Calculated properties

stannite Cu₂CdSiTe₄, +2.4% biaxial strain in the (110) plane, other dimensions held
functional: HSE06
mean nearest-neighbour (NN) spacing: 2.622 Å
minimum first-shell distance around Cd: 2.877 Å
longest Cd bond length in the first coordination shell: 2.906 Å

MgTi₂C (R3̄m, rhombohedral), +3.6% shear strain between [11-20] and [0001]
functional: r2SCAN
mean nearest-neighbour (NN) spacing: 2.351 Å
minimum first-shell distance around Mg: 3.079 Å
longest Mg bond length in the first coordination shell: 3.208 Å

Zn₂InBi₂ (I4/mmm, tetragonal), on the lattice of Zn2InSb2
functional: r2SCAN
mean nearest-neighbour (NN) spacing: 2.940 Å
mean distance between the bismuth site and the 4 closest atoms: 2.815 Å

MgHgO₂ (Pmmn, orthorhombic), on the lattice of MgCdO2
functional: r2SCAN
mean nearest-neighbour (NN) spacing: 2.106 Å
mean distance between the mercury site and the 6 closest atoms: 2.378 Å

SnSi₂O₆ (C222, orthorhombic), +2.4% biaxial strain in the (001) plane, other dimensions held
functional: r2SCAN
mean nearest-neighbour (NN) spacing: 1.661 Å
minimum first-shell distance around O: 1.625 Å
longest O bond length in the first coordination shell: 1.628 Å

RbCdCl₂Br (P4/mmm, tetragonal), on the lattice of CsCdCl2Br
functional: HSE06
mean nearest-neighbour (NN) spacing: 2.895 Å
mean distance between the rubidium site and the 12 closest atoms: 3.809 Å

MnOs₆Al₅ (Cmmm, orthorhombic), on the lattice of MnFe6Al5
functional: PBEsol
mean nearest-neighbour (NN) spacing: 2.442 Å
mean distance between the osmium site and the 14 closest atoms: 2.611 Å

PdNi4Ag (F-43m), on the lattice of PdCu4Ag
functional: r2SCAN
mean nearest-neighbour (NN) spacing: 2.536 Å
mean distance between the nickel site and the 6 closest atoms: 2.405 Å